HSE predicts that the Ti$_{\mathrm{Al}}$–Zn$_{\mathrm{Al}}$ pair in wurtzite aluminum nitride (space group P6$_3$mc) (charge +1, spin 1/2, about Cs symmetry, nucleus: Ti with 4 N at 1.89 to 1.93 Å, part of the defect, 4.95 Å from the atom with the most spin) has a site spin magnetisation (Voronoi-cell integration) of 0.002 electrons, a local s-channel spin population (PAW-sphere projection) of 0.001 electrons, a p-orbital spin population in the atom's PAW sphere of 0.001 electrons and a N$_d$↑ − N$_d$↓ in the atom's PAW sphere of 0.001 electrons.
PBEsol on HSE06 geometries gives Sn on Y's site in cubic Y2O3 (space group Ia-3) (charge 0, spin 1/2, on the Y site with 6 O at a mean 2.28 Å, about S6 symmetry, nucleus: Y with 6 O at 2.25 to 2.33 Å, 4.0 Å from the atom with the most spin, mean of 6 alike) (remark: this charge is never the stable one) a site spin magnetisation (Voronoi-cell integration) of 0.005 electrons.
r2SCAN on HSE06 geometries predicts that Ga on P's site in zinc-blende InP (space group F-43m) (charge 0, spin 1, about C3v symmetry, nucleus: P with 4 In at 2.56 to 2.57 Å, 4.18 Å from the atom with the most spin, mean of 6 alike) (remark: the ground state is unsure) has a site spin magnetisation (Voronoi-cell integration) of 0.074 electrons.
PBEsol on HSE06 geometries gives the Ti$_{\mathrm{Hf}}$–Y$_{\mathrm{Hf}}$ pair in polar orthorhombic hafnium oxide (space group Pca2$_1$) (charge 0, spin 1/2, about C1 symmetry, nucleus: Ti with 7 O at 1.88 to 2.29 Å, part of the defect, 2.15 Å from the atom with the most spin) (remark: a lower, rearranged state exists; the electron may be partly the host's own) a site spin magnetisation (Voronoi-cell integration) of -0.023 electrons.
r2SCAN on HSE06 geometries gives the C$_{\mathrm{O}}$–Nb$_{\mathrm{Zr}}$ pair in m-zirconia (charge -2, spin 1/2, on the O site with 4 Zr at a mean 2.21 Å, about C1 symmetry, nucleus: Zr with 7 O at 2.06 to 2.27 Å, 3.46 Å from the atom with the most spin) a site spin magnetisation (Voronoi-cell integration) of 0.009 electrons.
DD-PBE0 on HSE06 geometries gives the Al$_{\mathrm{Hf}}$–Y$_{\mathrm{Zr}}$ pair in ordered Hf$_{0.5}$Zr$_{0.5}$O$_2$ (space group Pc) (polar orthorhombic phase, Hf and Zr in alternate (001) planes, charge -1, spin 1/2, about C1 symmetry, nucleus: Hf with 7 O at 2.02 to 2.37 Å, 2.37 Å from the atom with the most spin) (remark: this charge is never the stable one) a site spin magnetisation (Voronoi-cell integration) of -0.009 electrons.
DD-PBE0 on HSE06 geometries gives a Hg$_{\mathrm{Si}}$ center in zinc-blende Si$_{0.5}$Ge$_{0.5}$ (an ordered alloy, charge 0, spin 1, about C3v symmetry, nucleus: Si with 4 Ge at 2.37 to 2.40 Å, 4.78 Å from the atom with the most spin, mean of 3 alike) (remark: the ground state is unsure) a site spin magnetisation (Voronoi-cell integration) of 0.017 electrons.
PBEsol on HSE06 geometries gives Li on Ga's site next to Sn on Ga's site in β-Ga2O3 (space group C2/m) (charge +1, spin 1, on the Ga site with 4 O at a mean 1.84 Å and the Ga site with 6 O at a mean 2.00 Å, about Cs symmetry, nucleus: Ga with 4 O at 1.81 to 1.89 Å, 1.89 Å from the atom with the most spin, mean of 2 alike) a site spin magnetisation (Voronoi-cell integration) of -0.004 electrons.
DD-PBE0 on HSE06 geometries predicts that the Si$_{\mathrm{La}}$–V$_{\mathrm{La}}$ pair in hexagonal lanthanum oxide (space group P$\bar{3}$m1) (charge -1, spin 1/2, about C1 symmetry, nucleus: La with 7 O at 2.36 to 2.88 Å, 4.56 Å from the atom with the most spin) (remark: this charge is never the stable one) has a site spin magnetisation (Voronoi-cell integration) of 0.004 electrons.
PBEsol on HSE06 geometries predicts that the Si$_{\mathrm{Ga}}$–V$_{\mathrm{Ga}}$ pair in zinc-blende gallium phosphide (charge -1, spin 1/2, about C1 symmetry, nucleus: P with 3 Ga at 2.32 to 2.34 Å, 3.6 Å from the atom with the most spin) has a site spin magnetisation (Voronoi-cell integration) of 0.098 electrons.
PBEsol on HSE06 geometries gives a Nb$_{\mathrm{Si}}$ center in β-silicon nitride (charge 0, spin 1/2, about Cs symmetry, nucleus: Si with 4 N at 1.69 to 1.77 Å, 2.97 Å from the atom with the most spin) a site spin magnetisation (Voronoi-cell integration) of 0.012 electrons.
DD-PBE0 on HSE06 geometries gives Rh on Ti's site in rutile TiO2 (space group P42/mnm) (charge 0, spin 1/2, about C2h symmetry, nucleus: Rh with 6 O at 1.95 to 2.00 Å, part of the defect and with the most spin) a site spin magnetisation (Voronoi-cell integration) of 0.614 electrons.
HSE gives a Cu$_{\mathrm{Hf}}$ center in hafnium silicate (space group I4$_1$/amd) (charge -1, spin 1, about C2v symmetry, nucleus: Cu with 6 O at 1.99 to 2.18 Å, part of the defect and with the most spin) a site spin magnetisation (Voronoi-cell integration) of 1.094 electrons, a local s-channel spin population (PAW-sphere projection) of -0.004 electrons, a p-orbital spin population in the atom's PAW sphere of -0.007 electrons and a N$_d$↑ − N$_d$↓ in the atom's PAW sphere of 1.107 electrons.
DD-PBE0 on HSE06 geometries predicts that B on C's site next to Cl on C's site in 4H-SiC (space group P63mc) (4H polytype, charge +1, spin 1/2, on the hexagonal site of C and the quasi-cubic site of C, about Cs symmetry, nucleus: Si with 4 C at 1.88 to 1.91 Å and 1 Si at 2.62 Å, 2.62 Å from the atom with the most spin, mean of 2 alike) has a site spin magnetisation (Voronoi-cell integration) of 0.053 electrons.
DD-PBE0 on HSE06 geometries gives Zr on Si's site next to interstitial O in α-quartz SiO2 (space group P3221) (charge +1, spin 1/2, about C1 symmetry, nucleus: Si with 4 O at 1.59 to 1.71 Å, 2.52 Å from the atom with the most spin) a site spin magnetisation (Voronoi-cell integration) of 0.003 electrons.
PBEsol on HSE06 geometries gives the C$_{\mathrm{Ge}}$–N$_{\mathrm{Ge}}$ pair in diamond-cubic germanium (at the measured lattice, charge 0, spin 1/2, about C3v symmetry, nucleus: Ge with 4 Ge at 2.44 to 2.47 Å, 3.54 Å from the atom with the most spin, mean of 3 alike) a site spin magnetisation (Voronoi-cell integration) of 0.033 electrons.
PBEsol on HSE06 geometries gives an Ir$_{\mathrm{Ti}}$ center in tetragonal strontium titanate (space group I4/mcm) (charge 0, spin 1/2, about C1 symmetry, nucleus: Ir with 6 O at 1.95 to 2.01 Å, part of the defect and with the most spin) (remark: some of the distortion may be the host's own) a site spin magnetisation (Voronoi-cell integration) of 0.527 electrons.